First-principles data

formula & symmetry & method & result \\
\hline
Ca3PdO4 & Immm & r2SCAN+rVV10 & lattice thermal conductivity along the least conductive direction at room temperature (dispersion-corrected r2SCAN) 4.51 W/mK; off-diagonal fraction κOD/κL at room temperature (BTE, r2SCAN) 8 %; mean relative phonon linewidth at room temperature (dispersion-corrected r2SCAN) 3.0 %; κL,max/κL,min (r2SCAN+vdW, 300 K) 1.4; phonon mean free path at which the normalized cumulative κL reaches 0.5 (BTE with r2SCAN, T = 300 K) 7.0 nm; lattice contribution to the thermal conductivity at room temperature (directional average, single isotope per element, r2SCAN + BTE) 5.48 W/mK \\
Li2PdSn2 & P-3m1 & DFT (PBEsol) & ΔEf -0.51 eV per atom \\